BeZn<sub>4</sub>S<sub>3</sub>Te<sub>2</sub> [R3m], +1% biaxial strain in the (10-10) plane; PET-OMat-S (machine-learned potential) (remark: without LO-TO splitting); highest-frequency Γ mode without LO–TO splitting: 478 1/cm
La2CoGe [R3m], on the lattice of La2CoSi; PBEsol (remark: without LO-TO splitting); highest-frequency Γ mode without LO–TO splitting: 276 1/cm